When TaNi$_2$Se$_2$S in P2$_1$/m is calculated with r²SCAN+rVV10, the area-normalized exfoliation energy is 22.9 meV Å⁻², the energy of exfoliation is 69 meV atom⁻¹, the N(E$_F$) of the monolayer is 0.55 per eV per atom, the monolayer WF is 5.20 eV and the monolayer thickness t (top to bottom atomic plane) is 3.52 Å. When PbO in Pmn2$_1$ is calculated with r²SCAN+rVV10, the area-normalized exfoliation energy is 22.5 meV Å⁻², the energy of exfoliation is 70 meV atom⁻¹ and the single-layer ionisation potential is 5.10 eV. When Ca$_3$MnCl$_8$ in R-3m is calculated with r²SCAN+U+rVV10, the area-normalized exfoliation energy is 10.6 meV Å⁻², the energy of exfoliation is 49 meV atom⁻¹, the single-layer ionisation potential is 7.60 eV and the monolayer electron affinity χ is 2.84 eV. We ran r²SCAN+U+rVV10 on FeRe$_2$O$_8$ in C2/m and found that its area-normalized exfoliation energy is 26.5 meV Å⁻², its energy of exfoliation is 69 meV atom⁻¹ and its single-layer ionisation potential is 6.69 eV. We ran r²SCAN+rVV10 on IrWTe$_4$ in Cm and found that its area-normalized exfoliation energy is 22.8 meV Å⁻², its energy of exfoliation is 90 meV atom⁻¹ and its work function difference ΔΦ between the two faces of the monolayer is 0.08 eV. When Bi$_2$AsS$_2$ in C2/m is calculated with r²SCAN+rVV10, the area-normalized exfoliation energy is 39.0 meV Å⁻², the energy of exfoliation is 185 meV atom⁻¹ and the single-layer ionisation potential is 4.13 eV. When SrAl in R-3m is calculated with r²SCAN+rVV10, the area-normalized exfoliation energy is 44.2 meV Å⁻², the energy of exfoliation is 193 meV atom⁻¹, the N(E$_F$) of the monolayer is 0.73 per eV per atom, the monolayer WF is 2.74 eV and the monolayer thickness t (top to bottom atomic plane) is 4.40 Å. When Bi$_2$InSe$_4$ in R-3m is calculated with r²SCAN+rVV10, the area-normalized exfoliation energy is 20.2 meV Å⁻², the energy of exfoliation is 43 meV atom⁻¹, the N(E$_F$) of the monolayer is 0.99 per eV per atom, the monolayer WF is 4.91 eV and the monolayer thickness t (top to bottom atomic plane) is 10.36 Å. We ran r²SCAN+rVV10 on PdPoCl$_2$ in P2$_1$/m and found that its area-normalized exfoliation energy is 21.8 meV Å⁻², its energy of exfoliation is 72 meV atom⁻¹ and its single-layer ionisation potential is 7.24 eV. We ran r²SCAN+rVV10 on Sr3Ni in Cmcm and found that its area-normalized exfoliation energy is 48.9 meV Å⁻², its energy of exfoliation is 264 meV atom⁻¹, its N(E$_F$) of the monolayer is 0.80 per eV per atom, its monolayer WF is 2.76 eV and its monolayer total magnetic moment is 0.11 μB per formula unit. When TaS$_2$ in R-3m is calculated with r²SCAN+rVV10, the area-normalized exfoliation energy is 21.5 meV Å⁻², the energy of exfoliation is 70 meV atom⁻¹, the interlayer binding energy for an energetically more favourable stacking is 23.0 meV Å⁻², the N(E$_F$) of the monolayer is 0.47 per eV per atom and the monolayer WF is 5.16 eV. We ran r²SCAN+rVV10 on Sb$_3$AsS$_6$ in Cmc2$_1$ and found that its area-normalized exfoliation energy is 20.3 meV Å⁻², its energy of exfoliation is 70 meV atom⁻¹, its rigid-layer exfoliation energy is 26.7 meV Å⁻² and its interlayer binding energy for an energetically more favourable stacking is 20.8 meV Å⁻². When Co$_3$MnO$_8$ in R-3m is calculated with r²SCAN+U+rVV10, the area-normalized exfoliation energy is 22.2 meV Å⁻², the energy of exfoliation is 51 meV atom⁻¹, the single-layer ionisation potential is 8.77 eV and the monolayer electron affinity χ is 7.01 eV. We ran r²SCAN+rVV10 on CuAsO2 in P-1 and found that its area-normalized exfoliation energy is 24.0 meV Å⁻², its energy of exfoliation is 89 meV atom⁻¹, its single-layer ionisation potential is 4.54 eV and its monolayer electron affinity χ is 2.34 eV. We ran r²SCAN+rVV10 on MnFeS$_2$ in P-4m2 and found that its area-normalized exfoliation energy is 20.8 meV Å⁻², its energy of exfoliation is 83 meV atom⁻¹, its single-layer ionisation potential is 5.06 eV, its monolayer electron affinity χ is 4.66 eV and its monolayer total magnetic moment is 1 μB per formula unit. We ran r²SCAN+rVV10 on TlRhF$_6$ in C2/m and found that its area-normalized exfoliation energy is 22.1 meV Å⁻², its energy of exfoliation is 74 meV atom⁻¹ and its single-layer ionisation potential is 7.43 eV.